First-principles data

When a free-standing (-101) film of 8 cation layers cut from monoclinic (P21/c) ZrO2 (with 3 × (O added as a peroxide) on each face per 35 Å² cell) is calculated with r2SCAN+rVV10 (remark: not checked against measurements), the surface energy (mean of both faces, relative to the crystal and free O2 at 0 K) is 2.17 J/m^2, the relative energy ΔE taking the bulk m-phase (P21/c) and isolated O₂ at 0 K as zero is 598.8 meV per cation, the peroxide formation energy per added O, referenced to the clean slab and O₂ (negative = exothermic) is 0.379 eV, the absolute electrostatic potential energy difference between the vacuum regions on either side of the slab is 0.00 eV and the change in ionization potential relative to the bare film (from the bulk VBM, averaged over both surfaces) is 1.68 eV.

When the reaction [C5H8O2]H* + RuO4 → [C5H8O2]ORuO2(OH)* at a full inhibitor layer of pivalic acid (bound by tBuCOOH → C5H9O2* + ½ H2; 3.9 per nm²) on clean TiN(100) surface (1.78 nm² periodic slab model) is calculated with rev-vdW-DF2//r2SCAN+rVV10 (remark: not checked against measurements; an unconfirmed saddle; its electronic state is in doubt; the adsorbed precursor is ionized, so this holds only at about one per cell; the reference layer relaxed to a lower form), the ΔE‡ (from the adsorbed state) is 1.49 eV.